| Compound | Theory | Remark | Common logarithm of the desorption rate coefficient k_des in s⁻¹ at 200 °C | Common logarithm of the desorption rate coefficient k_des in s⁻¹ at 300 °C | Common logarithm of the desorption rate coefficient k_des in s⁻¹ at 400 °C |
|---|---|---|---|---|---|
| SiF4* on Mo(111) | detailed balance with unit sticking on rev-vdW-DF2 | this method missed its lab check on binding energies | 11.9 | 12.3 | 12.6 |